Relaxed structures from a DFT study of the reaction O-H* + SiH3Me → O-SiH2Me* + H2 (first ligand exchange) on hydroxylated α-Al2O3(0001), with 15.3 bridging OH per nm²

They can include metastable forms, forms that only their symmetry keeps from distorting, and reference structures, such as a clean host or a free molecule. Many lattices were held, and may come from another functional. Learned potentials proposed many of the starting structures, and made any amorphous part.

A slab (49 Al, 1 C, 27 H, 84 O and 1 Si atoms), relaxed in r2SCAN+rVV10 with the first 35 atoms held:
162
Lattice="12.5758 0 0 -6.2879 10.891 0 0 0 25" pbc="T T F"
Al 0.001 0 6
Al 8.085 1.556 6
Al 3.594 3.112 6
Al -0.897 4.668 6
Al 7.187 6.224 6
Al 2.696 7.78 6
Al -1.796 9.335 6
O 11.002 0.59 6.137
O 1.299 1.069 6.137
O 3.871 1.453 6.137
O 6.511 2.146 6.137
O 9.383 2.625 6.137
O -0.621 3.009 6.137
O 2.019 3.702 6.137
O 4.892 4.181 6.137
O 7.464 4.565 6.137
O -2.472 5.258 6.137
O 0.401 5.737 6.137
O 2.972 6.121 6.137
O 5.612 6.814 6.137
O -4.091 7.293 6.137
O -1.519 7.677 6.137
O 1.121 8.369 6.137
O 3.994 8.848 6.137
O 6.565 9.233 6.137
O -3.37 9.925 6.137
O -0.498 10.404 6.137
O 2.074 10.789 6.137
Al 5.391 1.038 7.002
Al 0.899 2.594 7.002
Al 8.984 4.149 7.002
Al 4.492 5.705 7.002
Al 0.001 7.261 7.002
Al -4.491 8.817 7.002
Al 3.594 10.373 7.002
Al 2.695 0.518 7.279
Al 10.78 2.074 7.28
Al 6.291 3.631 7.277
Al 1.797 5.188 7.277
Al -2.695 6.743 7.277
Al 5.39 8.299 7.28
Al 0.9 9.855 7.277
O 4.277 0.067 8.276
O 6.788 0.558 8.274
O 9.601 0.93 8.276
O -0.213 1.623 8.279
O 2.296 2.122 8.283
O 5.11 2.49 8.276
O 7.87 3.177 8.277
O 10.381 3.669 8.273
O 0.62 4.043 8.283
O 3.377 4.732 8.28
O 5.887 5.224 8.278
O 8.698 5.598 8.276
O -1.117 6.291 8.271
O 1.4 6.782 8.275
O 4.206 7.152 8.28
O 6.97 7.845 8.278
O -3.095 8.339 8.275
O -0.284 8.711 8.275
O 2.481 9.401 8.277
O 4.992 9.893 8.277
O -4.773 10.269 8.277
Al 3.602 3.112 9.139
Al -0.905 4.668 9.144
Al -1.798 9.334 9.15
Al 8.09 1.552 9.151
Al 7.188 6.222 9.152
Al 2.694 7.782 9.152
Al -6.286 10.89 9.151
Al 5.395 1.031 9.604
Al 0.897 2.597 9.612
Al 8.977 4.147 9.609
Al 4.495 5.708 9.604
Al -0.008 7.272 9.598
Al -4.495 8.814 9.608
Al 3.594 10.37 9.61
O 3.863 1.671 10.443
O 0.193 5.633 10.432
O 8.363 0.118 10.457
O 11.191 0.477 10.463
O 1.117 0.969 10.465
O 6.7 2.03 10.455
O 9.2 2.516 10.459
O -0.621 3.233 10.458
O 2.218 3.606 10.499
O 4.692 4.08 10.478
O 7.456 4.786 10.459
O -2.291 5.14 10.46
O 2.975 6.321 10.472
O 5.799 6.704 10.459
O 8.298 7.183 10.46
O -1.524 7.9 10.455
O 1.313 8.254 10.453
O 3.809 8.733 10.463
O 6.567 9.459 10.46
O -3.185 9.81 10.46
O -0.683 10.293 10.458
Al 1.744 5.211 11.334
Al 2.696 0.506 11.381
Al 10.782 2.071 11.388
Al 6.3 3.616 11.393
Al -2.695 6.736 11.385
Al 5.397 8.296 11.393
Al 0.906 9.846 11.385
Al 12.557 0.021 11.721
Al 8.067 1.573 11.72
Al 3.598 3.085 11.693
Al -0.922 4.681 11.717
Al 7.165 6.238 11.719
Al 2.683 7.792 11.729
Al -1.814 9.35 11.718
O 5.131 2.63 12.537
O 0.646 4.228 12.542
O 1.545 6.649 12.539
O 6.939 0.436 12.592
H 4.828 0.6 12.645
O 9.608 1.098 12.562
O -0.419 1.544 12.622
O 2.472 2.003 12.618
O 7.666 3.097 12.613
O -2.037 3.552 12.606
H 8.413 3.72 12.647
O 6.006 5.115 12.57
H 4.116 5.189 12.63
O 8.704 5.76 12.557
O -1.319 6.207 12.61
H -0.571 6.83 12.625
O 4.224 7.32 12.563
O 6.767 7.76 12.621
O -2.944 8.219 12.598
H 7.526 8.368 12.649
O -0.273 8.87 12.557
O 2.27 9.311 12.622
O 5.143 9.779 12.6
O -4.763 10.442 12.563
O -2.216 10.875 12.613
H 0.329 2.165 12.652
H 3.023 9.928 12.656
O 3.301 4.639 12.789
H 7.297 0.173 13.444
H 2.887 1.679 13.424
H -1.651 3.277 13.443
H 0.815 4.539 13.448
H -2.57 7.94 13.438
H 5.512 9.501 13.443
H 9.772 1.35 13.472
H 5.199 2.946 13.453
H 6.232 4.863 13.471
H 8.869 5.981 13.474
H 1.704 6.367 13.456
H 4.374 7.523 13.488
H -0.097 9.107 13.468
H -4.595 10.683 13.475
H 1.805 5.22 14.518
H 4.643 3.96 14.578
Si 3.223 4.572 14.693
H 1.742 2.623 15.109
H 3.723 5.791 15.422
C 2.478 3.164 15.713
H 3.22 2.453 16.087
H 1.926 3.587 16.559

A slab (49 Al, 1 C, 27 H, 84 O and 1 Si atoms), relaxed in r2SCAN+rVV10 with the first 35 atoms held:
162
Lattice="12.5758 0 0 -6.2879 10.891 0 0 0 25" pbc="T T F"
Al 0.001 0 6
Al 8.085 1.556 6
Al 3.594 3.112 6
Al -0.897 4.668 6
Al 7.187 6.224 6
Al 2.696 7.78 6
Al -1.796 9.335 6
O 11.002 0.59 6.137
O 1.299 1.069 6.137
O 3.871 1.453 6.137
O 6.511 2.146 6.137
O 9.383 2.625 6.137
O -0.621 3.009 6.137
O 2.019 3.702 6.137
O 4.892 4.181 6.137
O 7.464 4.565 6.137
O -2.472 5.258 6.137
O 0.401 5.737 6.137
O 2.972 6.121 6.137
O 5.612 6.814 6.137
O -4.091 7.293 6.137
O -1.519 7.677 6.137
O 1.121 8.369 6.137
O 3.994 8.848 6.137
O 6.565 9.233 6.137
O -3.37 9.925 6.137
O -0.498 10.404 6.137
O 2.074 10.789 6.137
Al 5.391 1.038 7.002
Al 0.899 2.594 7.002
Al 8.984 4.149 7.002
Al 4.492 5.705 7.002
Al 0.001 7.261 7.002
Al -4.491 8.817 7.002
Al 3.594 10.373 7.002
Al 2.698 0.521 7.279
Al 10.779 2.077 7.281
Al 6.288 3.629 7.279
Al 1.796 5.183 7.279
Al -2.692 6.741 7.277
Al 5.391 8.3 7.276
Al 0.898 9.856 7.278
O 4.279 0.065 8.277
O 6.79 0.558 8.275
O 9.598 0.93 8.279
O -0.218 1.624 8.276
O 2.294 2.118 8.279
O 5.106 2.488 8.274
O 7.866 3.18 8.281
O 10.377 3.671 8.275
O 0.615 4.042 8.279
O 3.374 4.735 8.279
O 5.885 5.229 8.277
O 8.696 5.601 8.275
O -1.114 6.289 8.276
O 1.4 6.777 8.277
O 4.205 7.154 8.279
O 6.971 7.848 8.277
O -3.09 8.339 8.275
O -0.278 8.708 8.274
O 2.486 9.399 8.283
O 4.992 9.891 8.283
O -4.769 10.27 8.271
Al 0.009 0.01 9.144
Al 7.187 6.224 9.143
Al 2.691 7.773 9.137
Al 8.084 1.554 9.156
Al 3.594 3.107 9.156
Al -0.901 4.664 9.154
Al -1.783 9.335 9.151
Al 5.386 1.037 9.61
Al 0.894 2.603 9.617
Al 8.972 4.151 9.611
Al 4.48 5.696 9.598
Al -0.004 7.25 9.608
Al -4.469 8.822 9.593
Al 3.59 10.374 9.611
O 1.313 8.26 10.443
O 6.589 9.478 10.433
O 8.364 0.116 10.466
O 11.185 0.472 10.469
O 1.108 0.967 10.46
O 3.863 1.674 10.452
O 6.69 2.033 10.461
O 9.188 2.519 10.461
O -0.635 3.228 10.459
O 2.204 3.597 10.484
O 4.684 4.076 10.454
O 7.442 4.8 10.463
O -2.298 5.148 10.459
O 0.205 5.621 10.455
O 2.978 6.325 10.491
O 5.784 6.722 10.455
O 8.299 7.189 10.455
O -1.517 7.902 10.456
O 3.819 8.718 10.484
O -3.177 9.814 10.459
O -0.675 10.296 10.461
Al 5.455 8.346 11.298
Al 2.699 0.512 11.387
Al 10.768 2.076 11.393
Al 6.259 3.629 11.389
Al 1.772 5.155 11.438
Al -2.687 6.746 11.386
Al 0.911 9.853 11.393
Al -0.023 0.04 11.721
Al 8.05 1.596 11.729
Al 3.567 3.124 11.73
Al -0.936 4.686 11.722
Al 7.192 6.244 11.709
Al 2.635 7.764 11.683
Al -1.806 9.359 11.72
O 5.933 5.208 12.527
H 4.681 6.254 12.526
O 6.954 0.43 12.601
O 9.591 1.105 12.569
O -0.44 1.54 12.631
O 2.433 1.969 12.583
O 5.11 2.664 12.559
O 7.629 3.131 12.603
O 10.506 3.556 12.598
H 8.376 3.752 12.648
O 0.575 4.21 12.584
O 8.705 5.769 12.559
O -1.332 6.216 12.613
O 1.533 6.66 12.558
H -0.571 6.824 12.631
O 4.264 7.194 12.616
O 6.759 7.774 12.585
O -2.944 8.228 12.594
H 7.512 8.392 12.64
O -0.262 8.877 12.557
O 2.315 9.268 12.624
O 5.136 9.737 12.573
H 3.054 9.902 12.639
O -4.782 10.42 12.559
O -2.221 10.871 12.619
H 4.799 0.621 12.668
H 0.301 2.173 12.672
O 3.144 4.585 12.733
H -1.683 3.304 13.442
H -2.575 7.943 13.434
H 5.539 9.456 13.4
H 7.305 0.191 13.463
H 9.762 1.368 13.474
H 2.767 1.732 13.454
H 5.171 3.044 13.458
H 0.774 4.528 13.486
H 5.903 4.919 13.457
H 8.87 5.967 13.482
H 1.635 6.37 13.49
H -0.095 9.107 13.472
H -4.595 10.674 13.464
H 4.31 7.392 13.565
Si 3.237 4.69 14.422
H 4.777 4.198 14.472
H 1.729 5.289 14.547
H 3.723 6.026 14.977
H 1.709 2.882 15.261
H 3.42 2.408 15.52
C 2.709 3.243 15.525
H 2.651 3.61 16.557

A slab (49 Al, 1 C, 27 H, 84 O and 1 Si atoms), relaxed in r2SCAN+rVV10 with the first 35 atoms held:
162
Lattice="12.5758 0 0 -6.2879 10.891 0 0 0 25" pbc="T T F"
Al 0.001 0 6
Al 8.085 1.556 6
Al 3.594 3.112 6
Al -0.897 4.668 6
Al 7.187 6.224 6
Al 2.696 7.78 6
Al -1.796 9.335 6
O 11.002 0.59 6.137
O 1.299 1.069 6.137
O 3.871 1.453 6.137
O 6.511 2.146 6.137
O 9.383 2.625 6.137
O -0.621 3.009 6.137
O 2.019 3.702 6.137
O 4.892 4.181 6.137
O 7.464 4.565 6.137
O -2.472 5.258 6.137
O 0.401 5.737 6.137
O 2.972 6.121 6.137
O 5.612 6.814 6.137
O -4.091 7.293 6.137
O -1.519 7.677 6.137
O 1.121 8.369 6.137
O 3.994 8.848 6.137
O 6.565 9.233 6.137
O -3.37 9.925 6.137
O -0.498 10.404 6.137
O 2.074 10.789 6.137
Al 5.391 1.038 7.002
Al 0.899 2.594 7.002
Al 8.984 4.149 7.002
Al 4.492 5.705 7.002
Al 0.001 7.261 7.002
Al -4.491 8.817 7.002
Al 3.594 10.373 7.002
Al 2.697 0.52 7.279
Al 10.779 2.077 7.281
Al 6.288 3.629 7.279
Al 1.796 5.183 7.279
Al -2.693 6.741 7.277
Al 5.391 8.3 7.276
Al 0.898 9.856 7.278
O 4.279 0.065 8.276
O 6.79 0.558 8.275
O 9.598 0.93 8.279
O -0.218 1.624 8.276
O 2.294 2.118 8.279
O 5.106 2.488 8.274
O 7.866 3.18 8.281
O 10.377 3.671 8.275
O 0.615 4.042 8.278
O 3.374 4.735 8.279
O 5.885 5.229 8.277
O 8.696 5.6 8.276
O -1.115 6.289 8.276
O 1.4 6.777 8.277
O 4.204 7.154 8.279
O 6.971 7.848 8.277
O -3.09 8.34 8.275
O -0.278 8.709 8.274
O 2.486 9.399 8.283
O 4.992 9.891 8.283
O -4.769 10.27 8.27
Al 0.009 0.01 9.144
Al 7.186 6.224 9.143
Al 2.692 7.773 9.137
Al 8.083 1.554 9.155
Al 3.594 3.107 9.155
Al -0.901 4.664 9.154
Al -1.783 9.335 9.151
Al 5.385 1.038 9.611
Al 0.894 2.603 9.617
Al 8.972 4.151 9.61
Al 4.48 5.696 9.598
Al -0.004 7.25 9.608
Al -4.468 8.822 9.593
Al 3.59 10.374 9.611
O 1.313 8.26 10.444
O 6.589 9.478 10.433
O 8.364 0.116 10.465
O 11.185 0.472 10.469
O 1.108 0.967 10.46
O 3.862 1.674 10.451
O 6.691 2.033 10.461
O 9.188 2.519 10.461
O -0.635 3.228 10.458
O 2.204 3.597 10.483
O 4.684 4.077 10.455
O 7.442 4.799 10.463
O -2.298 5.148 10.459
O 0.205 5.621 10.455
O 2.978 6.325 10.491
O 5.784 6.721 10.456
O 8.299 7.189 10.454
O -1.516 7.903 10.456
O 3.819 8.718 10.485
O -3.177 9.814 10.459
O -0.675 10.296 10.461
Al 5.455 8.347 11.298
Al 2.698 0.512 11.388
Al 10.768 2.076 11.392
Al 6.259 3.628 11.389
Al 1.772 5.155 11.437
Al -2.687 6.747 11.385
Al 0.91 9.853 11.393
Al -0.023 0.04 11.721
Al 8.051 1.595 11.728
Al 3.567 3.124 11.729
Al -0.936 4.686 11.722
Al 7.192 6.244 11.709
Al 2.635 7.764 11.684
Al -1.807 9.359 11.719
O 5.934 5.207 12.529
H 4.675 6.254 12.53
O 6.955 0.429 12.602
O 9.592 1.104 12.568
O -0.441 1.541 12.63
O 2.43 1.971 12.58
O 5.109 2.663 12.559
O 7.629 3.13 12.603
O 10.505 3.556 12.598
H 8.376 3.751 12.649
O 0.574 4.211 12.584
O 8.705 5.769 12.559
O -1.332 6.216 12.613
O 1.532 6.661 12.557
H -0.571 6.823 12.632
O 4.261 7.194 12.62
O 6.759 7.774 12.584
O -2.944 8.228 12.593
H 7.512 8.392 12.64
O -0.263 8.877 12.558
O 2.315 9.268 12.625
O 5.136 9.736 12.572
H 3.054 9.902 12.639
O -4.782 10.42 12.559
O -2.222 10.871 12.619
H 4.796 0.624 12.668
H 0.301 2.172 12.671
O 3.143 4.585 12.732
H -1.683 3.304 13.441
H -2.575 7.944 13.434
H 5.538 9.453 13.399
H 7.309 0.189 13.462
H 9.763 1.368 13.473
H 2.754 1.742 13.456
H 5.168 3.044 13.459
H 0.772 4.529 13.486
H 5.912 4.918 13.459
H 8.87 5.965 13.481
H 1.634 6.374 13.49
H -0.1 9.114 13.472
H -4.595 10.674 13.465
H 4.303 7.39 13.57
Si 3.232 4.684 14.422
H 4.77 4.188 14.477
H 1.727 5.288 14.549
H 3.722 6.017 14.982
H 1.684 2.892 15.271
H 3.392 2.381 15.473
C 2.697 3.229 15.512
H 2.678 3.576 16.553

A slab (49 Al, 1 C, 27 H, 84 O and 1 Si atoms), relaxed in r2SCAN+rVV10 with the first 35 atoms held:
162
Lattice="12.5758 0 0 -6.2879 10.891 0 0 0 25" pbc="T T F"
Al 0.001 0 6
Al 8.085 1.556 6
Al 3.594 3.112 6
Al -0.897 4.668 6
Al 7.187 6.224 6
Al 2.696 7.78 6
Al -1.796 9.335 6
O 11.002 0.59 6.137
O 1.299 1.069 6.137
O 3.871 1.453 6.137
O 6.511 2.146 6.137
O 9.383 2.625 6.137
O -0.621 3.009 6.137
O 2.019 3.702 6.137
O 4.892 4.181 6.137
O 7.464 4.565 6.137
O -2.472 5.258 6.137
O 0.401 5.737 6.137
O 2.972 6.121 6.137
O 5.612 6.814 6.137
O -4.091 7.293 6.137
O -1.519 7.677 6.137
O 1.121 8.369 6.137
O 3.994 8.848 6.137
O 6.565 9.233 6.137
O -3.37 9.925 6.137
O -0.498 10.404 6.137
O 2.074 10.789 6.137
Al 5.391 1.038 7.002
Al 0.899 2.594 7.002
Al 8.984 4.149 7.002
Al 4.492 5.705 7.002
Al 0.001 7.261 7.002
Al -4.491 8.817 7.002
Al 3.594 10.373 7.002
Al 2.696 0.518 7.28
Al 10.78 2.074 7.279
Al 6.289 3.631 7.278
Al 1.798 5.187 7.279
Al -2.695 6.743 7.277
Al 5.389 8.299 7.28
Al 0.9 9.855 7.277
O 4.278 0.067 8.277
O 6.788 0.56 8.274
O 9.6 0.932 8.275
O -0.213 1.623 8.279
O 2.296 2.119 8.282
O 5.108 2.489 8.277
O 7.87 3.179 8.276
O 10.381 3.671 8.272
O 0.621 4.043 8.28
O 3.376 4.73 8.282
O 5.886 5.223 8.278
O 8.697 5.599 8.273
O -1.113 6.289 8.275
O 1.4 6.781 8.275
O 4.204 7.15 8.281
O 6.969 7.846 8.276
O -3.093 8.339 8.273
O -0.282 8.71 8.274
O 2.479 9.403 8.273
O 4.992 9.895 8.274
O -4.773 10.269 8.277
Al 8.088 1.554 9.149
Al 3.598 3.11 9.147
Al -0.897 4.665 9.141
Al 7.184 6.223 9.145
Al 2.693 7.783 9.15
Al -1.793 9.333 9.145
Al 0.001 -0.001 9.154
Al 5.394 1.036 9.605
Al 0.897 2.595 9.612
Al 8.977 4.149 9.602
Al 4.484 5.706 9.613
Al 0.003 7.26 9.604
Al -4.495 8.819 9.604
Al 3.593 10.372 9.606
O 8.305 7.186 10.449
O 3.806 8.738 10.445
O 8.362 0.122 10.456
O 11.19 0.479 10.461
O 1.114 0.968 10.467
O 3.866 1.674 10.451
O 6.7 2.037 10.456
O 9.196 2.52 10.458
O -0.629 3.232 10.452
O 2.206 3.593 10.499
O 4.694 4.078 10.477
O 7.461 4.791 10.458
O -2.292 5.148 10.453
O 0.209 5.628 10.457
O 2.96 6.315 10.478
O 5.799 6.7 10.461
O -1.516 7.9 10.456
O 1.313 8.252 10.454
O 6.566 9.462 10.455
O -3.181 9.811 10.458
O -0.678 10.297 10.46
Al 2.696 0.508 11.376
Al 10.779 2.068 11.38
Al 6.293 3.638 11.381
Al 1.776 5.178 11.403
Al -2.694 6.745 11.376
Al 5.394 8.306 11.395
Al 0.915 9.842 11.378
Al 12.554 0.015 11.73
Al 8.061 1.578 11.716
Al 3.585 3.11 11.712
Al -0.942 4.686 11.697
Al 7.18 6.256 11.707
Al 2.712 7.782 11.715
Al -1.808 9.351 11.708
O 5.139 2.64 12.526
O 6.948 0.435 12.608
H 4.845 0.586 12.622
O 9.602 1.104 12.558
O -0.426 1.545 12.624
O 2.478 1.975 12.63
H 0.325 2.163 12.649
O 7.656 3.105 12.62
O 10.517 3.556 12.593
H 8.416 3.715 12.648
O 0.586 4.216 12.56
O 6.031 5.14 12.601
O 8.712 5.767 12.556
O -1.321 6.21 12.614
O 1.55 6.668 12.578
H -0.578 6.839 12.61
O 4.244 7.392 12.586
O 6.79 7.777 12.598
O -2.937 8.223 12.594
H 7.54 8.397 12.624
O -0.271 8.876 12.568
O 2.283 9.308 12.605
O 5.122 9.784 12.58
H 3.052 9.906 12.64
O -4.76 10.434 12.556
O -2.206 10.871 12.616
O 3.16 4.585 12.728
H 4.514 6.466 12.669
H 7.36 0.15 13.428
H 2.924 1.62 13.407
H 5.346 2.789 13.449
H -1.668 3.275 13.425
H 6.406 4.873 13.445
H -2.55 7.942 13.428
H 5.375 9.408 13.428
H 9.781 1.34 13.468
H 0.653 4.524 13.463
H 8.869 6.038 13.462
H 1.703 6.624 13.524
H -0.133 9.183 13.466
H -4.602 10.667 13.471
Si 3.336 4.655 14.346
H 4.232 3.561 14.824
H 3.948 5.937 14.768
H 1.89 8.513 14.876
H 1.267 3.496 15.159
H 1.038 5.259 15.256
C 1.769 4.448 15.359
H 1.652 8.258 15.54
H 2.072 4.447 16.412

A slab (49 Al, 1 C, 27 H, 84 O and 1 Si atoms), relaxed in r2SCAN+rVV10 with the first 35 atoms held:
162
Lattice="12.5758 0 0 -6.2879 10.891 0 0 0 25" pbc="T T F"
Al 0.001 0 6
Al 8.085 1.556 6
Al 3.594 3.112 6
Al -0.897 4.668 6
Al 7.187 6.224 6
Al 2.696 7.78 6
Al -1.796 9.335 6
O 11.002 0.59 6.137
O 1.299 1.069 6.137
O 3.871 1.453 6.137
O 6.511 2.146 6.137
O 9.383 2.625 6.137
O -0.621 3.009 6.137
O 2.019 3.702 6.137
O 4.892 4.181 6.137
O 7.464 4.565 6.137
O -2.472 5.258 6.137
O 0.401 5.737 6.137
O 2.972 6.121 6.137
O 5.612 6.814 6.137
O -4.091 7.293 6.137
O -1.519 7.677 6.137
O 1.121 8.369 6.137
O 3.994 8.848 6.137
O 6.565 9.233 6.137
O -3.37 9.925 6.137
O -0.498 10.404 6.137
O 2.074 10.789 6.137
Al 5.391 1.038 7.002
Al 0.899 2.594 7.002
Al 8.984 4.149 7.002
Al 4.492 5.705 7.002
Al 0.001 7.261 7.002
Al -4.491 8.817 7.002
Al 3.594 10.373 7.002
Al 2.696 0.519 7.278
Al 10.78 2.075 7.278
Al 6.288 3.631 7.278
Al 1.797 5.187 7.278
Al -2.694 6.742 7.278
Al 5.39 8.298 7.278
Al 0.899 9.854 7.278
O 4.276 0.067 8.278
O 6.788 0.559 8.276
O 9.599 0.932 8.278
O -0.216 1.622 8.279
O 2.296 2.115 8.276
O 5.107 2.488 8.277
O 7.869 3.178 8.278
O 10.381 3.671 8.276
O 0.616 4.043 8.277
O 3.377 4.734 8.279
O 5.889 5.226 8.276
O 8.7 5.599 8.277
O -1.114 6.29 8.279
O 1.398 6.782 8.276
O 4.209 7.155 8.277
O 6.971 7.846 8.278
O -3.093 8.338 8.276
O -0.283 8.711 8.277
O 2.479 9.402 8.278
O 4.991 9.894 8.276
O -4.773 10.267 8.276
Al 8.086 1.555 9.149
Al 3.594 3.11 9.149
Al -0.897 4.667 9.15
Al 7.188 6.222 9.149
Al 2.696 7.778 9.147
Al -1.795 9.334 9.15
Al -6.285 10.889 9.148
Al 5.387 1.038 9.606
Al 0.896 2.595 9.607
Al 8.98 4.15 9.606
Al 4.488 5.705 9.606
Al -0.002 7.262 9.606
Al -4.492 8.817 9.606
Al 3.591 10.374 9.605
O 8.36 0.121 10.46
O 11.185 0.476 10.467
O 1.112 0.963 10.461
O 3.869 1.678 10.459
O 6.695 2.034 10.462
O 9.196 2.52 10.462
O -0.623 3.233 10.46
O 2.204 3.59 10.464
O 4.705 4.075 10.461
O 7.461 4.788 10.459
O -2.287 5.144 10.464
O 0.213 5.631 10.461
O 2.97 6.346 10.458
O 5.797 6.7 10.463
O 8.298 7.186 10.462
O -1.521 7.901 10.46
O 1.306 8.259 10.461
O 3.807 8.744 10.46
O 6.565 9.457 10.456
O -3.186 9.812 10.464
O -0.686 10.298 10.46
Al 2.698 0.518 11.383
Al 10.781 2.073 11.382
Al 6.289 3.628 11.383
Al 1.798 5.186 11.384
Al -2.693 6.74 11.382
Al 5.393 8.295 11.376
Al 0.895 9.852 11.382
Al 12.557 0.021 11.714
Al 8.061 1.575 11.715
Al 3.571 3.134 11.717
Al -0.92 4.688 11.717
Al 7.165 6.241 11.716
Al 2.675 7.798 11.712
Al -1.818 9.354 11.718
O 6.931 0.444 12.594
H 4.825 0.6 12.639
O 9.602 1.1 12.568
O -0.424 1.54 12.623
O 2.448 1.998 12.604
H 0.33 2.156 12.644
O 5.112 2.657 12.562
O 7.661 3.096 12.624
O -2.042 3.552 12.607
H 8.414 3.713 12.643
O 0.621 4.212 12.563
O 3.168 4.655 12.622
O 6.041 5.109 12.604
H 3.92 5.273 12.646
O 8.707 5.765 12.561
O -1.322 6.21 12.623
O 1.546 6.67 12.596
H -0.568 6.825 12.644
O 4.215 7.325 12.561
O 6.766 7.764 12.621
O -2.943 8.22 12.604
H 7.526 8.374 12.638
O -0.276 8.881 12.564
O 2.278 9.325 12.617
O 5.158 9.77 12.609
H 3.022 9.954 12.607
O -4.767 10.435 12.563
O -2.22 10.877 12.621
H 7.28 0.17 13.446
H 2.851 1.712 13.428
H -1.632 3.265 13.429
H 6.44 4.823 13.431
H 1.926 6.402 13.437
H -2.546 7.934 13.431
H 5.601 9.454 13.402
H 9.746 1.406 13.465
H 5.278 2.918 13.468
H 0.793 4.473 13.469
H 8.877 6.023 13.467
H 4.375 7.583 13.47
H -0.106 9.138 13.472
H -4.608 10.705 13.468
H 3.944 10.329 14.584
H 2.315 7.779 15.18
H 0.95 9.784 15.189
C 3.675 10.169 15.63
Si 2.141 9.121 15.785
H 9.818 0.251 16.108
H 4.517 9.683 16.132
H 1.824 8.919 17.225

A slab (49 Al, 1 C, 27 H, 84 O and 1 Si atoms), relaxed in r2SCAN+rVV10 with the first 35 atoms held:
162
Lattice="12.5758 0 0 -6.2879 10.891 0 0 0 25" pbc="T T F"
Al 0.001 0 6
Al 8.085 1.556 6
Al 3.594 3.112 6
Al -0.897 4.668 6
Al 7.187 6.224 6
Al 2.696 7.78 6
Al -1.796 9.335 6
O 11.002 0.59 6.137
O 1.299 1.069 6.137
O 3.871 1.453 6.137
O 6.511 2.146 6.137
O 9.383 2.625 6.137
O -0.621 3.009 6.137
O 2.019 3.702 6.137
O 4.892 4.181 6.137
O 7.464 4.565 6.137
O -2.472 5.258 6.137
O 0.401 5.737 6.137
O 2.972 6.121 6.137
O 5.612 6.814 6.137
O -4.091 7.293 6.137
O -1.519 7.677 6.137
O 1.121 8.369 6.137
O 3.994 8.848 6.137
O 6.565 9.233 6.137
O -3.37 9.925 6.137
O -0.498 10.404 6.137
O 2.074 10.789 6.137
Al 5.391 1.038 7.002
Al 0.899 2.594 7.002
Al 8.984 4.149 7.002
Al 4.492 5.705 7.002
Al 0.001 7.261 7.002
Al -4.491 8.817 7.002
Al 3.594 10.373 7.002
Al 2.695 0.519 7.278
Al 10.78 2.075 7.278
Al 6.289 3.631 7.278
Al 1.797 5.187 7.278
Al -2.694 6.742 7.278
Al 5.39 8.298 7.278
Al 0.899 9.854 7.278
O 4.276 0.067 8.278
O 6.788 0.559 8.276
O 9.599 0.932 8.277
O -0.215 1.622 8.278
O 2.296 2.115 8.276
O 5.107 2.488 8.277
O 7.87 3.178 8.278
O 10.381 3.671 8.275
O 0.616 4.043 8.277
O 3.377 4.734 8.279
O 5.889 5.226 8.276
O 8.7 5.6 8.277
O -1.114 6.29 8.278
O 1.398 6.782 8.276
O 4.209 7.155 8.277
O 6.971 7.846 8.279
O -3.094 8.338 8.276
O -0.283 8.711 8.276
O 2.48 9.402 8.278
O 4.991 9.894 8.276
O -4.774 10.267 8.277
Al 0.002 -0.001 9.149
Al 8.087 1.555 9.148
Al 3.594 3.11 9.148
Al -0.896 4.667 9.149
Al 7.188 6.223 9.15
Al 2.696 7.778 9.149
Al -1.795 9.334 9.149
Al 5.389 1.038 9.605
Al 0.896 2.595 9.607
Al 8.981 4.151 9.605
Al 4.488 5.707 9.607
Al -0.002 7.262 9.606
Al -4.494 8.817 9.606
Al 3.592 10.373 9.607
O 8.361 0.122 10.459
O 11.187 0.478 10.463
O 1.112 0.965 10.461
O 3.869 1.678 10.457
O 6.699 2.034 10.459
O 9.197 2.52 10.461
O -0.624 3.233 10.458
O 2.205 3.589 10.466
O 4.705 4.075 10.463
O 7.462 4.79 10.459
O -2.288 5.145 10.462
O 0.212 5.631 10.459
O 2.969 6.344 10.46
O 5.798 6.701 10.463
O 8.297 7.187 10.462
O -1.521 7.902 10.459
O 1.306 8.258 10.461
O 3.806 8.742 10.461
O 6.565 9.458 10.46
O -3.186 9.813 10.463
O -0.685 10.299 10.461
Al 2.696 0.518 11.377
Al 10.781 2.073 11.382
Al 6.292 3.63 11.376
Al 1.794 5.185 11.385
Al -2.694 6.74 11.382
Al 5.391 8.297 11.383
Al 0.9 9.852 11.381
Al 12.555 0.021 11.717
Al 8.064 1.575 11.715
Al 3.575 3.132 11.714
Al -0.921 4.687 11.715
Al 7.163 6.244 11.718
Al 2.673 7.799 11.717
Al -1.819 9.354 11.716
O 5.122 2.649 12.549
O 6.941 0.443 12.606
H 4.828 0.597 12.632
O 9.605 1.099 12.561
O -0.423 1.542 12.623
O 2.457 1.997 12.61
H 0.326 2.163 12.644
O 7.66 3.096 12.622
O -2.045 3.554 12.604
H 8.415 3.712 12.645
O 0.621 4.21 12.559
O 3.171 4.653 12.626
O 6.037 5.108 12.603
H 3.921 5.275 12.644
O 8.705 5.765 12.561
O -1.322 6.209 12.621
O 1.541 6.669 12.594
H -0.566 6.823 12.64
O 4.215 7.322 12.558
O 6.762 7.765 12.624
O -2.942 8.22 12.604
H 7.517 8.38 12.646
O -0.277 8.882 12.562
O 2.271 9.321 12.622
O 5.143 9.778 12.604
H 3.027 9.934 12.643
O -4.767 10.44 12.565
O -2.218 10.878 12.621
H 7.348 0.148 13.426
H 2.87 1.679 13.417
H -1.642 3.27 13.429
H 6.433 4.819 13.43
H 1.898 6.407 13.447
H -2.54 7.932 13.429
H 5.54 9.49 13.43
H 9.774 1.362 13.467
H 5.35 2.84 13.458
H 0.779 4.476 13.467
H 8.878 6.026 13.466
H 4.383 7.564 13.47
H -0.112 9.144 13.468
H -4.605 10.723 13.467
H 3.66 3.284 14.691
H 1.238 4.966 15.311
H 3.301 6.194 15.306
C 3.527 3.466 15.759
Si 2.583 5.059 15.941
H 2.989 2.623 16.201
H 4.509 3.534 16.235
H 2.364 5.4 17.371
